Simulation summary

[r2SCAN meta-GGA] Li2Cu2In8As3PS8 (Pm): conduction-band effective mass = 0.09 m0
[r2SCAN+D3(BJ)-ATM] CaNb2O6 (#12): conduction-band effective mass = 1.21 m0
[r2SCAN meta-GGA] NiV2O6 (Amm2) (remark: doubtful): conduction-band effective mass = 2.28 m0
[HSE06 hybrid DFT] Mg2HgSe3 (Cc): conduction-band effective mass = 0.18 m0
[r2SCAN meta-GGA] La3Al5SnO14 (#150): conduction-band effective mass = 0.55 m0
[r2SCAN meta-GGA] Cs5AuAs2 (#166): conduction-band effective mass = 0.47 m0
[DFT-LDA] ordered ZnSe0.2Te0.8 (#119): conduction-band effective mass = 0.07 m0
[r2SCAN+rVV10] Sn2NiF6 (#147): conduction-band effective mass = 2.08 m0
[r2SCAN+rVV10] MgZn2Sn5O8 (#25): conduction-band effective mass = 0.67 m0
[HSE06 hybrid DFT] CoCl3 (#12), sheet, 1-layer (remark: doubtful): conduction-band effective mass = 3.04 m0
[r2SCAN meta-GGA] ScCuSSe (#12): conduction-band effective mass = 0.97 m0
[r2SCAN+D3(BJ)] HRhS2 (#31), sheet, number of layers: 2 (remark: doubtful): conduction-band effective mass = 0.25 m0